Computed values

According to PET-MAD-S 1.6 (machine-learned potential), Ga3AlN3P (P3m1) (remark: without LO-TO splitting) has a highest phonon wavenumber at q = 0 (without LO–TO splitting) of 748 cm⁻¹.